DFT results

optB86b-vdW on r2SCAN geometries gives migration of the vanadium interstitial in titanium aluminum nitride (Ti2AlN) (space group P63/mmc) a magnetic moment of V (in the lowest state) of 0 μB.
r²SCAN gives a pair of substitutional vanadium (replacing copper) and interstitial nitrogen atoms in Cu (copper) (space group Fm-3m) (1.76 Å pair in a 108-site cell, 4 host atoms common to both first shells, N–Cu coordination number 5) a magnetic moment of V of 1.10 μB and a magnetic moment of N of 0.08 μB.